r2SCAN predicts that InGa₂Al₃P₃As₃ (Cm, no. 8) (remark: doubtful: it includes the strain energy of another functional's geometry) has a mixing energy relative to GaAlPAs and InAlPAs in the R3m structure of -2.205 meV per atom.